{"formula": "ZrRu₂Si₃ (zirconium ruthenium silicide)", "sg": "I4/mmm", "xc": "GGA-PBEsol", "formation enthalpy [eV atom⁻¹]": -0.59}